## FeCo2Ni2(10-11) surface [R-3m, No. 166], t_film = 4.2 Å
DFT (PBEsol) results
density of states within about 0.2 eV of the Fermi level: 1.125 states/eV per atom
spin polarisation near the Fermi level: -71.81 %
largest spin moment on one atom: 2.732 μB

## Sc6MnAs2 [P-62m], (10-10) surface, 18.7 Å film
hybrid DFT (HSE06) results
work function: 2.86 eV

## LuNi4Cd [F-43m, No. 216], neutral interstitial helium atom (He_i), simulation box of 24 atoms
hybrid DFT (HSE06) results
density of states within about 0.4 eV of the Fermi level: 0.447 states/eV per atom

## Mg2Au3Bi [P4/mmm, No. 123]
r²SCAN+SOC results
density of states within about 0.4 eV of the Fermi level: 0.374 states/eV per atom

## ordered HfTe0.5Se3.5 [Pm, No. 6]
DFT (r2SCAN) results
transverse speed of sound in a polycrystal: 2.175 km/s
elastic Debye temperature: 242.0 K

## KIrS2, (11-20) film, thickness ≈ 11 Å, indices referred to the ordered cell, Ag substituted for the outermost K
optPBE-vdW results
calculated smallest direct gap: 0.519 eV

## Cd4HgSe2Te3 [Cm], Bi substituting for Te (site 2 of 3), 1 in 9
DFT (PBEsol) results
remark: doubtful: the moment doesn't fit the electron count, so bands are partly filled on this k-mesh
net spin moment of the cell: 0.615 μB
largest spin moment on one atom: 0.101 μB

## BaBiCuS3 [Cmcm, No. 63]
PET-OMat-S (machine-learned potential) results
energy of formation: -0.92 eV/atom

## CaPd6Sn6 [C2/m], In substituting for Sn (site 2 of 3), 1 in 12
mBEEF results
density of states within about 0.4 eV of the Fermi level: 0.407 states/eV per atom

## tricalcium divanadate [C2/m, No. 12], substitutional tantalum on the vanadium site (Ta_V), site fraction 1/8
r²SCAN+D3(BJ)-ATM results
remark: doubtful: it includes the strain energy of another functional's geometry
substitution energy: -0.61 eV

## Cs2GeF2Cl4 [I4/mmm], (100) surface, 10.5 Å film
DFT (LDA) results
ionization energy: 6.74 eV

## AgBi3O4Br2(110) surface [Amm2, No. 38], t_film = 7.8 Å
vdW-DF2 results
calculated band gap: 1.71 eV